Simulation summary

Task: estimate the DFT-PBEsol result for YRu2Si2 (I4/mmm) (at 8 GPa) (remark: without LO-TO splitting).
Answer: highest phonon wavenumber at q = 0 (without LO–TO splitting) 441 cm-1

Task: estimate the vdW-DF result for GeSi2N4 (P21/m) (-1% biaxial strain in the (001) plane).
Answer: calculated VBM–CBM gap 4.11 eV